PBEsol on HSE06 geometries gives the model's 20 Si atoms bonded to three Si and one O in the Si in a stack of SiO₂/Si(110) (remark: atoms' shifts narrowly missed their lab check; one small model of the interface; the frozen core made Si's shifts 12% too large in test molecules) a mean initial-state Si 2p binding-energy shift (relative to the mean line inside the Si) of 0.34 eV, a lowest initial-state Si 2p binding-energy shift (relative to the mean line inside the Si) of 0.11 eV and a highest initial-state Si 2p binding-energy shift (relative to the mean line inside the Si) of 0.58 eV.